LDA predicts that TaTi19Rh12 (I4/mmm, #139) has a near-Fermi-level density of states (DOS, window half-width ≈ 0.4 eV) of 0.892 states/eV per atom.
rVV10 predicts that Zr2TaSnSe8 (Pm) has a near-Fermi-level density of states (DOS, window half-width ≈ 0.4 eV) of 0.291 states/eV per atom.
r2SCAN+SOC gives a neutral Ba interstitial in Ba2AgZn3Sn4 (P-4m2, #115) (30-atom cell) a near-Fermi-level density of states (DOS, window half-width ≈ 0.4 eV) of 0.304 states/eV per atom.
mBEEF gives a Sn atom occupying an Al lattice site in Cr3Al (Pm-3n, #223) (1 in 8) a near-Fermi-level density of states (DOS, window half-width ≈ 0.4 eV) of 0.676 states/eV per atom.
r2SCAN gives HfTiGaC (P-3m1, #164) a near-Fermi-level density of states (DOS, window half-width ≈ 0.4 eV) of 0.336 states/eV per atom.
HSE06 gives a neutral Ga vacancy (site 1 of 5) in La2AuGa7 (P-4m2, #115) (30-atom cell) a near-Fermi-level density of states (DOS, window half-width ≈ 0.4 eV) of 0.268 states/eV per atom.
AM05 gives a neutral Ag-on-Al antisite defect in Ag2AlTe3 (Cc, #9) (36-atom cell) a near-Fermi-level density of states (DOS, window half-width ≈ 0.4 eV) of 0.522 states/eV per atom.
PBEsol predicts that V substituting for Nb in Nb2Ni9Cu (P4/mmm) (1 in 8) has a near-Fermi-level density of states (DOS, window half-width ≈ 0.4 eV) of 0.722 states/eV per atom.
OFR2 predicts that a neutral Ag vacancy in Pd2AgCu5 (I4/mmm, #139) (32-atom cell) has a near-Fermi-level density of states (DOS, window half-width ≈ 0.4 eV) of 0.381 states/eV per atom.
PBEsol predicts that FeIr4ZnGa2 (P4/mmm, #123) has a near-Fermi-level density of states (DOS, window half-width ≈ 0.4 eV) of 0.406 states/eV per atom, a spin polarization ratio near the Fermi energy of -24.83 % and a maximum spin magnetic moment on a single atom of 3.186 μB.
r2SCAN-L gives Sr2MgAg4Ga3 (P-4m2, #115) a near-Fermi-level density of states (DOS, window half-width ≈ 0.4 eV) of 0.515 states/eV per atom.
r2SCAN+SOC gives a neutral Zr-on-Al antisite defect in ZrAgAl (P31m, #157) (27-atom cell) a near-Fermi-level density of states (DOS, window half-width ≈ 0.4 eV) of 0.677 states/eV per atom.
r2SCAN predicts that a Se atom occupying an O lattice site (next to 2 Mg and 2 V) in MgV2O4 (Imma, #74) (1 in 16) has a near-Fermi-level density of states (DOS, window half-width ≈ 0.4 eV) of 0.236 states/eV per atom, a spin polarization ratio near the Fermi energy of 99.99 %, a total spin moment m_s of the cell of 16 μB and a maximum spin magnetic moment on a single atom of 1.795 μB.
r2SCAN gives an Ag atom occupying a Mg lattice site in BaCa4Mg (P4/mmm, #123) (1 in 4) a near-Fermi-level density of states (DOS, window half-width ≈ 0.4 eV) of 1.126 states/eV per atom.
HSE06 gives a Co atom occupying a Ni lattice site in NbNi2Al5 (C2/m, #12) (1 in 8) a near-Fermi-level density of states (DOS, window half-width ≈ 0.4 eV) of 0.208 states/eV per atom.
HSE06 gives Ca2Rh3AlSi4 (P-4m2, #115) a near-Fermi-level density of states (DOS, window half-width ≈ 0.4 eV) of 0.408 states/eV per atom.
PBEsol+SOC predicts that Mn3Fe2Co3 (Pmm2, #25) (remark: doubtful) has a near-Fermi-level density of states (DOS, window half-width ≈ 0.4 eV) of 1.296 states/eV per atom, a maximum spin magnetic moment on a single atom of 1.189 μB and a largest orbital moment magnitude on any atom of 0.030 μB.
LDA predicts that Pt substituting for Au in Y3Au2Al3 (P-62m) (16.7% Pt) has a near-Fermi-level density of states (DOS, window half-width ≈ 0.4 eV) of 0.647 states/eV per atom.
HSE06 predicts that Mn2CoS3O3 (Cm, #8) has a near-Fermi-level density of states (DOS, window half-width ≈ 0.4 eV) of 0.221 states/eV per atom, a spin polarization ratio near the Fermi energy of 52.39 % and a maximum spin magnetic moment on a single atom of 2.991 μB.
PBEsol gives a neutral Sb-on-Sc antisite defect (14-fold site) in Sc5Sn2Sb (I4/mcm, #140) (32-atom cell) (remark: doubtful: the average over energy may be far from the value at the Fermi level itself, and can even change the other way) a near-Fermi-level density of states (DOS, window half-width ≈ 0.4 eV) of 1.021 states/eV per atom.
MS-B86bl gives a neutral Sc-on-Ir antisite defect in Sc5Ir3 (P63/mcm, #193) (32-atom cell) a near-Fermi-level density of states (DOS, window half-width ≈ 0.4 eV) of 0.861 states/eV per atom.
r2SCAN+D3(BJ) predicts that V substituting for Ti in TiWPt2Si4 (P4/mmm) (1 in 4) has a near-Fermi-level density of states (DOS, window half-width ≈ 0.4 eV) of 0.446 states/eV per atom, a spin polarization ratio near the Fermi energy of 3.61 %, a total spin moment m_s of the cell of 1.997 μB and a maximum spin magnetic moment on a single atom of 1.448 μB.
HSE12s gives a neutral Ca vacancy in Ca2Mg5Y (I4/mmm, #139) (32-atom cell) a near-Fermi-level density of states (DOS, window half-width ≈ 0.4 eV) of 0.622 states/eV per atom.
LDA (VWN) predicts that MoRuGe2 (P21) has a near-Fermi-level density of states (DOS, window half-width ≈ 0.4 eV) of 0.679 states/eV per atom.